SevenNet-l3i5 (machine-learned potential) gives a (112̄0) slab of LaNO₂Sc₂ (space group P3̄m1, No. 164) (4.8 Å film) a surface energy γ of 1.19 J/m2. PBEsol+U+SOC predicts that CrIn₂O₆Sc (space group R3, No. 146) has a calculated bandgap of 2.20 eV. PBEsol+DMFT gives AsCoHfZr (space group P2₁/m, No. 11) a maximum dynamically screened moment of a d shell in the paramagnetic state of 0.112 μ_B, a largest unscreened (instantaneous) d-shell local moment of 1.444 μ_B and a mass enhancement m*/m of 1.121. HSE06 predicts that a (101̄1) slab of Al₂La₄Zn (space group R3̄m, No. 166) (4.5 Å film) has a calculated bandgap of 0.00 eV. TM predicts that Fe₂MgPd₁₂Zn (space group I4/mmm, No. 139) has a magnetic moment per atom of 0.54 μB per atom. HSE12s predicts that the point defect W_Mo in MoSb₄V (space group Cm, No. 8) (1 in 6) has a near-Fermi-level density of states (DOS, window half-width ≈ 0.4 eV) of 0.305 states/eV per atom. When undoped AlN (P63mc) is measured, the band gap is 6.0 eV (direct). GW (G0W0@PBEsol) predicts that the point defect Ga_Al in AlN (space group P4₂/mnm, No. 136) (1 in 32) has a calculated max. energy gap near E_F of 5.224 eV and a calculated occupied-unoccupied gap of 5.224 eV. r2SCAN predicts that the point defect Ag_Al (11-fold site) in Al₃Cu₂ (space group P3̄m1, No. 164) (1 in 18) has a near-Fermi-level density of states (DOS, window half-width ≈ 0.4 eV) of 0.235 states/eV per atom. PBEsol predicts that N substituting for O (2-fold site) in Rb3NaRu2O8 (space group P-3m1) (1 in 24) has a total spin magnetic moment of the cell of 11 μ_B and a max. atomic spin moment m_s of 0.839 μ_B. LDA gives Pd substituting for Cu (site 1 of 2) in Cu3PS4 (space group Pmn21) (1 in 12) (remark: doubtful: it includes the strain energy of another functional's geometry) a substitutional energy of 0.94 eV. r2SCAN gives Pt4AuSn (space group P21/m) an atomic volume of 16.4 A^3/atom. r²SCAN+rVV10 predicts that the point defect P_S (site 1 of 2) in Ag₂Al₂S₃Se (space group C2, No. 5) (1 in 12) has a total spin magnetic moment of the cell of 1 μ_B and a max. atomic spin moment m_s of 0.289 μ_B. r2SCAN gives a (112̄0) slab of BeK₄P₂ (space group R3̄m, No. 166) (8.3 Å film) a calculated lowest direct bandgap of 0.625 eV. PBEsol gives the neutral point defect Si_Nb in Ge₃NbSiTi (space group C2, No. 5) (36-atom cell) a near-Fermi-level density of states (DOS, window half-width ≈ 0.4 eV) of 0.378 states/eV per atom. PBEsol predicts that a slab cut parallel to the (101) plane of AuBaMg (about 12 Å thick (on the ordered crystal's own axes), with Ge for the outermost Au) has an E_vac − E_F of 3.49 eV. PBEsol gives a slab cut parallel to the (001) plane of TaV₅W₆ (about 13 Å thick ({110} on the underlying cubic axes), with Ti for the outermost V) a near-Fermi-level density of states (DOS, window half-width ≈ 0.2 eV) of 0.925 states/eV per atom. PET-OMat-S (machine-learned potential) gives Ir₄Ru₅ (space group I4/mmm, No. 139) an atomic volume of 14.1 A^3/atom. PBEsol gives a (0001) slab of Cu₂Mg₄Zn (space group R3̄m, No. 166) (21.1 Å film) a near-Fermi-level density of states (DOS, window half-width ≈ 0.2 eV) of 0.355 states/eV per atom. HSE06+D3(BJ) gives the point defect As_Se (site 4 of 5) in Hf₂S₃Se₅Zr₂ (space group P1, No. 1) (1 in 10) (remark: doubtful: a missing or small moment may come from starting with too little spin, or none) a calculated max. energy gap near E_F of 0.414 eV, a calculated occupied-unoccupied gap of 0.000 eV, a total spin magnetic moment of the cell of 0.000 μ_B and a max. atomic spin moment m_s of 0.000 μ_B. When undoped OSr (NaCl type, Fm-3m) is measured, the band gap is 6.0 eV (approximate). LDA gives the point defect Bi_Sr in NaCl-type OSr (1 in 16) a calculated max. energy gap near E_F of 2.952 eV and a calculated occupied-unoccupied gap of 0.000 eV. SOGGA predicts that the neutral point defect V_Ba in Ba₃Nb₄O₁₂ (space group Im3̄m, No. 229) (38-atom cell) (remark: doubtful: the k-mesh, or the interpolation on it, may be too coarse) has a near-Fermi-level density of states (DOS, window half-width ≈ 0.4 eV) of 0.152 states/eV per atom. r2SCAN predicts that Fe3CoPd2Ni6 (space group Pm) has a lattice parameter a of 5.118 Å, a b lattice parameter of 3.568 Å and a cell length c of 8.066 Å. HSE06 predicts that the neutral point defect V_Au (site 5 of 5) in Au₅In₆Sb₄ (space group P1, No. 1) (30-atom cell, from the pure elements) (remark: doubtful: it includes the strain energy of another functional's geometry) has an E_f of 1.04 eV. LDA gives a (100) slab of Al₄MgY (space group Immm, No. 71) (8.9 Å film) (remark: doubtful: it includes the strain energy of another functional's geometry) a surface energy γ of 1.23 J/m2. PBEsol predicts that a (100) slab of AlCa₆Zn (space group I4/mmm, No. 139) (10.5 Å film) has an E_vac − E_F of 2.97 eV. r2SCAN gives the neutral point defect V_Mg in MgO₂Zn (space group P4̄m2, No. 115) (32-atom cell) (remark: doubtful: the run may have ended in a false, metastable or unconverged electronic or spin state) a total spin magnetic moment of the cell of 0.000 μ_B and a max. atomic spin moment m_s of 0.458 μ_B. PBEsol predicts that a (100) slab of CoNi₂W (space group I4/mmm, No. 139) (3.5 Å film) has a calculated bandgap of 0.00 eV. HSEsol predicts that a (111) slab of Ir₂Si (space group Fm3̄m, No. 225) (12.9 Å film) has a near-Fermi-level density of states (DOS, window half-width ≈ 0.2 eV) of 0.548 states/eV per atom. PBEsol predicts that a neutral Cr vacancy in CrNi7 (space group P4/mmm) (32-atom cell) (remark: doubtful: the cells may be in different spin or electronic states, so their differences needn't come from the stated change) has a degree of spin polarisation around E_F of -29.29 %, a total spin magnetic moment of the cell of 9.612 μ_B and a max. atomic spin moment m_s of 1.134 μ_B. mBEEF predicts that a (112̄0) slab of SeSiY₂ (space group R3̄m, No. 166) (8.1 Å film) has an E_vac − E_F of 3.83 eV. r2SCAN gives a (001) slab of aragonite (CCaO₃) (11.9 Å film) an electron affinity χ of 0.45 eV. r2SCAN predicts that the point defect P_O (site 3 of 3) in brownmillerite Al₂Ca₂O₅ (1 in 20) has a substitutional energy of 7.43 eV.